Compound; Symmetry; System; Theory; Maximum site-projected spin moment [μB]; observed
α-iron(II) sulfate; Cmcm; -2.4% uniaxial strain along [100]; LDA+U; 3.800; unstrained FeSO4 (orthorhombic, Cmcm): ordered moment = 4.1 μB (for Fe, 4.2 K)